Computed values

## ordered ZnSe0.75Te0.25 [Pmm2], Br-on-Te substitution, 1 in 4
r2SCAN+D4 results
energy of substitution: 0.59 eV

## RuAsSe [P21/c], (001) surface, 8.5 Å film
DFT-PBEsol results
surface energy γ: 1.04 J m⁻²

## Sc2CuGa2 [P4/mbm], (100) surface, 12.9 Å film
DFT-HSE06 results
E_vac − E_F: 3.36 eV

## Ta6Co12AsP11 [P31m]
DFT-r2SCAN results
a: 6.237 Å
length of lattice vector c: 11.66 Å

## Mn3Sb, (111)-oriented film, about 9 Å thick, with Fe for the outermost Mn
DFT-HSE06 results
total magnetic moment per atom: 2.45 μB per atom

## ordered Hf0.25Zr0.25Ti0.5S2 [C2/m]
MACE-MPA-0+D3(BJ) (machine-learned potential) results
E_form: -1.52 eV per atom

## Cu5Pt [P2/m], (001) surface, 18.7 Å film
MEAM (force field) results
surface energy γ: 1.09 J m⁻²

## CuNi2 [C2/c], (110) surface, 10.7 Å film
DFT-r2SCAN results
theoretical energy band gap: 0.00 eV

## Al2Au2Y [I4/mmm], (100) surface, 10.2 Å film
DFT-r2SCAN results
remark: doubtful
near-Fermi-level density of states (DOS, window half-width ≈ 0.2 eV): 0.581 states/eV per atom

## MoNb4CN4 [P3m1], neutral Mo vacancy, 40-atom cell, from the pure elements
r2SCAN+D3(BJ)-ATM+SOC results
remark: doubtful: it includes the strain energy of another functional's geometry
defect formation energy: 5.21 eV

## BiHgBaRb [F-43m], neutral antisite Hg on the Ba sublattice, 32-atom cell
SOGGA11 results
theoretical largest E_g near the Fermi energy: 0.785 eV
theoretical energy gap between occupied and unoccupied states: 0.329 eV

## Sn4Ni2Ca3 [C2/m], (010) surface, 4.6 Å film
DFT-HSE06 results
E_vac − E_F: 3.70 eV

## Sn6AsTe3S2 [C2/m], (010) surface, 19.1 Å film
vdW-DF-cx results
near-Fermi-level density of states (DOS, window half-width ≈ 0.2 eV): 0.332 states/eV per atom

## YCa2SrSe4 [P2/m], neutral Sr vacancy, 32-atom cell
DFT-PBEsol results
near-Fermi-level density of states (DOS, window half-width ≈ 0.4 eV): 0.197 states/eV per atom

## HfBi2FeO6 [P21/c], (010) surface, 12.0 Å film
DFT-PBEsol results
surface energy γ: 0.72 J m⁻²

## Mn2Ge [P63/mmc], Ni-on-Ge substitution, 1 in 12
DFT-PBEsol results
near-Fermi-level density of states (DOS, window half-width ≈ 0.4 eV): 1.026 states/eV per atom
DOS spin polarization near E_F: -4.47 %
net magnetic moment of the simulation cell (spin only): 46.48 Bohr magnetons
maximum spin magnetic moment on a single atom: 2.128 Bohr magnetons